LaCo2Ge2 (I4/mmm); HSEsol; density of electronic states g(E) within roughly 0.4 eV on either side of the Fermi level: 0.293 states/eV per atom
InZnIrZr (F$\bar{4}$3m), -1% uniaxial strain along [110]; GGA-PBEsol; density of electronic states g(E) within roughly 0.2 eV on either side of the Fermi level: 0.209 states/eV per atom; average Fermi velocity: 2.645 10⁵ m/s; elastic strain energy: 0.005 meV/atom; uniaxial tensile stress (negative in compression): -0.096 GPa